MACE-MPA-0 (machine-learned potential) run on Sn7Co3 (Im-3m), neutral Sn monovacancy (V(Sn)) (4-fold site), supercell size: 40 atoms, chemical potential limit: Co-rich finished: defect formation energy = 1.1 eV
HSE12 run on Nb3Si5C8 (P3m1), substitutional Ta on the Nb site (Ta(Nb)) (site 3 of 3), x_Ta = 16.7% finished: electronic density of states near the Fermi level (within about 0.4 eV) = 0.211 states/eV per atom
PBEsol run on Co8WNb2Ta (P3m1), substitutional Hf on the Nb site (Hf(Nb)) (next to 12 Co, 1 Nb and 3 W), 1 out of 6 finished: substitution energy E_sub = -0.4 eV
r2SCAN+rVV10 run on V2OH4 (C2/m) finished: average volume per atom = 7 Å³/atom